DFT results

| Formula | Symmetry | System | Functional | Remark | Result |
|---|---|---|---|---|---|
| N1 Ti1 Zr1 | Cmmm, orthorhombic | (010) facet, 15.4 Å film | SevenNet-l3i5 (machine-learned potential) | - | E_surf 1.47 J/m2 |
| Al1 As2 In2 P1 | Cm, monoclinic | (010) facet, 6.3 Å film | PBEsol+D3(BJ) | - | electron affinity 4.58 eV |
| hcp Cd | P63/mmc | (10-10) surface, 7.6 Å film | RPBE+D3 | - | mean density of states in a window of roughly ±0.4 eV centred on EF 0.372 states/eV per atom |
| Y4Sc2InGaN8 | Cm | - | DFT (r2SCAN) | - | reciprocal of the direction-averaged inverse hole effective mass 0.633 mₑ |
| In2GaAlSb4 | R3m | (11-20) surface, 11.4 Å film | revPBE | - | electron affinity 3.72 eV |
| monoclinic AlNbO4 | C2/m | (100) surface, 11.7 Å film | PET-MAD-S 1.6 (machine-learned potential) | - | E_surf 1.56 J/m2 |
| W3Mo5N8 | Cm | neutral N vacancy (site 5 of 6), 32-atom cell | DFT (PBE) | - | mean density of states in a window of roughly ±0.4 eV centred on EF 0.419 states/eV per atom |
| Cu3 Pd1 | P4/mmm, tetragonal | under -2% of biaxial strain in the (001) plane | DFT (PBEsol) | - | mean density of states in a window of roughly ±0.4 eV centred on EF 0.340 states/eV per atom |
| C1 N1 Nb2 | P3m1, trigonal | (11-20) facet, 6.5 Å film | DFT (PBE) | doubtful: it includes the strain energy of another functional's geometry | E_surf 1.48 J/m2 |
| Ge1 O8 Si2 Sn1 | C2/m, monoclinic | neutral O vacancy (next to 1 Ge, 1 Si and 1 Sn), 36-atom cell, from the pure elements | MACE-MPA-0 (machine-learned potential) | - | formation enthalpy 4.41 eV |
| La2 S2 Se2 Sr1 | Cc, monoclinic | P on the S site (site 1 of 2), 25% P | DFT (PBEsol) | - | unit-cell parameter a 8.952 angstrom; unit cell dimension b 12.49 angstrom; c-axis lattice parameter 7.703 angstrom; average bond length at the dopant site (9 nearest neighbors) 3.140 angstrom; relative change in volume per atom 0.459 % |
| Cl6 Ni1 Rb2 Zn1 | P-3m1, trigonal | - | DFT-LDA | doubtful | electron band mass 2.35 mₑ |
| Cu2 Ge2 La1 | I4/mmm, tetragonal | (100) facet, 6.4 Å film | DFT (PBE) | - | work function Φ 3.91 eV |
| L12 Ag3Mg | - | (111) facet, 7.2 Å film | DFT (PBE) | - | mean NN distance 2.935 angstrom; slab thickness between the outermost nuclei 4.934 angstrom; smallest interatomic separation 2.928 angstrom |
| Al1 Ga1 La2 Ni8 | P-6m2, hexagonal | - | DFT (PBE) | doubtful: it includes the strain energy of another functional's geometry | formation enthalpy -0.37 eV/atom |
| molybdenum mononitride | P63/mmc, hexagonal | S on the N site, 1 in 16 | WC | doubtful: it includes the strain energy of another functional's geometry | ΔE_sub 2.23 eV |